dissociation of adsorbed Ir(CH2CHCH2)(CO)3 to adsorbed Ir(CO)3 and CH2CHCH2 on the Ir(211) surface with NH preadsorbed at a coverage of 7.7 nm⁻², periodic surface cell of 1.82 square nanometres; harmonic transition-state theory on RPBE//rev-vdW-DF2 (remark: the barrier may be far too high, as the path may not begin at the reactant's lowest pose; may be too fast, as any rise to the separated fragments isn't counted); log10 of the reaction probability per collision from the gas (300 °C, if the layer doesn't block it): -19.3
dissociation of adsorbed HCOOH into adsorbed HCO and OH on Rh(111) with 1.9 ethylcyclopentadienyl (EtCp) per nm² already adsorbed, periodic surface cell of 1.57 square nanometres; harmonic transition-state theory on optB88-vdW//rev-vdW-DF2 (remark: the same calculation in rev-vdW-DF2 missed its lab check on clean surfaces' barriers; any barrier to entering the layer is left out); log10 of the reaction probability per collision from the gas (300 °C, if the layer doesn't block it): -1.3
the reaction Ru(CH2CHCHCH2)(PhEt)* → Ru(CH2CHCHCH)(PhEt)* + H* on Ru(0001) precovered with 7.5 CO per nm², 1.59 nm² cell, PhEt: ethylbenzene; harmonic transition-state theory on RPBE//rev-vdW-DF2 (remark: may be too fast, as any rise to the separated fragments isn't counted); log10 of the reaction probability per collision from the gas (300 °C, if the layer doesn't block it): -35.5
CH3CH2I* → C2H5* + I* on Mo(110) precovered with 4.5 N(CH3)2/nm², periodic surface cell of 1.12 square nanometres; harmonic transition-state theory on rev-vdW-DF2 (remark: this method missed its lab check on clean surfaces' barriers; the layer rearranges into a higher form than its reference, and a lower one may exist; the barrier may be too low, as DFT didn't follow the whole path; any barrier to entering the layer is left out); log10 of the reaction probability per collision from the gas (300 °C, if the layer doesn't block it): 0.0
SiH2I–I bond-breaking step SiH2I2* → SiH2I* + I* on Si-terminated t-MoSi2(112) with 4.0 PF3 nm⁻² preadsorbed, periodic surface cell of 1.24 square nanometres; harmonic transition-state theory on RPBE//rev-vdW-DF2 (remark: the layer has a lower arrangement that the search missed; the surface itself rearranges; counts from the reactant's rearranged layer; the top may be too high, as its layer is in a higher form than the reactant's; the search may have missed a lower arrangement of the layer; any barrier to entering the layer is left out; only an estimate, as no saddle converged); log10 of the reaction probability per collision from the gas (300 °C, if the layer doesn't block it): -15.7